Crystal & System & Theory & Remark & Result \\
\hline
SiBr2Cl* → SiBr2* + Cl* on the Si/Ti-terminated C54-TiSi2(131) surface (lattice parameters a < b < c) & - & harmonic transition-state theory on rev-vdW-DF2 & this method missed its lab check on barriers; a reactant or product has no intact minimum; further bonds break past the saddle & 200 °C forward rate constant, log10(k/s⁻¹) 11.3; 300 °C forward rate constant, log10(k/s⁻¹) 11.5; 400 °C forward rate constant, log10(k/s⁻¹) 11.7 \\
the reaction Ru(hfac)2(CO)2* → Ru(hfac)2(CO)* + CO* on Ru(0001) & hfac: hexafluoroacetylacetonate & harmonic transition-state theory on rev-vdW-DF2 & this method missed its lab check on barriers & 200 °C forward rate constant, log10(k/s⁻¹) 9.2; 300 °C forward rate constant, log10(k/s⁻¹) 9.9; 400 °C forward rate constant, log10(k/s⁻¹) 10.4; log10 of the reverse reaction rate per site in s⁻¹ at unit coverages and 300 °C -5.2; log10 of the reactive sticking coefficient at 300 °C 0.0 \\
the reaction cyclo[C(CH2CH3)CHCH(O)CHCHCH]* → PhEt* + O* on Mo(111) & PhEt: ethylbenzene & harmonic transition-state theory on RPBE//rev-vdW-DF2 & - & 200 °C forward rate constant, log10(k/s⁻¹) 10.2; 300 °C forward rate constant, log10(k/s⁻¹) 10.7; 400 °C forward rate constant, log10(k/s⁻¹) 11.1; log10 of the reverse reaction rate per site in s⁻¹ at unit coverages and 300 °C 1.7 \\
decomposition of *RhCl(PF3)2 to *RhCl(PF3) and *PF3 on NH-modified Rh(111) (NH coverage 3.8 nm⁻²) & lateral cell area: 1.57 nm² & harmonic transition-state theory on optB88-vdW//rev-vdW-DF2 & the same calculation in rev-vdW-DF2 missed its lab check on clean surfaces' barriers; it may split as it lands; may be too fast, as any rise to the separated fragments isn't counted & 200 °C forward rate constant, log10(k/s⁻¹) 9.9; 300 °C forward rate constant, log10(k/s⁻¹) 10.4; 400 °C forward rate constant, log10(k/s⁻¹) 10.7 \\
CH3CH2OH(ads) → CH3CHOH(ads) + H(ads) on Ir(111) at a F precoverage of 11.6 nm⁻² & lateral cell area: 1.03 nm² & harmonic transition-state theory on r2SCAN+rVV10//rev-vdW-DF2 & the same calculation in rev-vdW-DF2 missed its lab check on clean surfaces' barriers & 200 °C forward rate constant, log10(k/s⁻¹) 6.3; 300 °C forward rate constant, log10(k/s⁻¹) 7.5; 400 °C forward rate constant, log10(k/s⁻¹) 8.4; log10 of the reverse reaction rate per site in s⁻¹ at unit coverages and 300 °C 5.9 \\
H atom transfer from adsorbed H2O to the Al-terminated θ-CuAl2(001) surface, leaving OH* & - & harmonic transition-state theory on r2SCAN+rVV10//rev-vdW-DF2 & the same calculation in rev-vdW-DF2 missed its lab check on barriers & 200 °C forward rate constant, log10(k/s⁻¹) 10.6; 300 °C forward rate constant, log10(k/s⁻¹) 11.0; 400 °C forward rate constant, log10(k/s⁻¹) 11.2; log10 of the reverse reaction rate per site in s⁻¹ at unit coverages and 300 °C 0.7; log10 of the reactive sticking coefficient at 300 °C 0.0 \\
CH3CHCHC* dissociation to CH3CCHC* + H* at the (0001) surface of cobalt & - & harmonic transition-state theory on rev-vdW-DF2 & this method missed its lab check on barriers & 200 °C forward rate constant, log10(k/s⁻¹) 9.9; 300 °C forward rate constant, log10(k/s⁻¹) 10.5; 400 °C forward rate constant, log10(k/s⁻¹) 10.9; log10 of the reverse reaction rate per site in s⁻¹ at unit coverages and 300 °C 9.0 \\
reaction HCN* → CH* + N* on Si-terminated ZrSi2(021) (axes c < a < b) & - & harmonic transition-state theory on r2SCAN+rVV10//rev-vdW-DF2 & the same calculation in rev-vdW-DF2 missed its lab check on barriers & 200 °C forward rate constant, log10(k/s⁻¹) -1.0; 300 °C forward rate constant, log10(k/s⁻¹) 1.6; 400 °C forward rate constant, log10(k/s⁻¹) 3.3; log10 of the reverse reaction rate per site in s⁻¹ at unit coverages and 300 °C -9.6; log10 of the reactive sticking coefficient at 300 °C -0.1 \\
the reaction Si3H8* → SiH3SiH2SiH2* + H* on Si-terminated Mo3Si(110) & - & harmonic transition-state theory on RPBE//rev-vdW-DF2 & it probably has a faster way to split & 200 °C forward rate constant, log10(k/s⁻¹) 11.9; 300 °C forward rate constant, log10(k/s⁻¹) 12.2; 400 °C forward rate constant, log10(k/s⁻¹) 12.4; log10 of the reactive sticking coefficient at 300 °C 0.0 \\
SiHF2* dissociation to SiF2* + H* at the (110) surface of tungsten & - & harmonic transition-state theory on rev-vdW-DF2 & this method missed its lab check on barriers & 200 °C forward rate constant, log10(k/s⁻¹) 12.5; 300 °C forward rate constant, log10(k/s⁻¹) 12.6; 400 °C forward rate constant, log10(k/s⁻¹) 12.7; log10 of the reverse reaction rate per site in s⁻¹ at unit coverages and 300 °C 10.9 \\
reaction cyclo[CH2CH2CH2CH2CH2]* → cyclo[CH2CH2CH2CH2CH]* + H* on N-terminated ε-TaN(10-11) & - & harmonic transition-state theory on r2SCAN+rVV10//rev-vdW-DF2 & the same calculation in rev-vdW-DF2 missed its lab check on barriers & 200 °C forward rate constant, log10(k/s⁻¹) 10.2; 300 °C forward rate constant, log10(k/s⁻¹) 10.5; 400 °C forward rate constant, log10(k/s⁻¹) 10.7; log10 of the reverse reaction rate per site in s⁻¹ at unit coverages and 300 °C 0.7; log10 of the reactive sticking coefficient at 300 °C 0.0 \\
surface reaction Al(C2H5)3Cl* + TiCl3* → Al(C2H5)2Cl* + Ti(C2H5)Cl3* on the Al-terminated γ-TiAl(110) surface & - & harmonic transition-state theory on optB88-vdW//rev-vdW-DF2 & the same calculation in rev-vdW-DF2 missed its lab check on barriers; the barrier may be too low, as DFT didn't follow the whole path & log10 of the forward rate coefficient in s⁻¹ per surface site at 200 °C, for unit coverages of the reactants 9.0; log10 of the forward rate coefficient in s⁻¹ per surface site at 300 °C, for unit coverages of the reactants 9.6; log10 of the forward rate coefficient in s⁻¹ per surface site at 400 °C, for unit coverages of the reactants 10.1; log10 of the reverse reaction rate per site in s⁻¹ at unit coverages and 300 °C 5.5 \\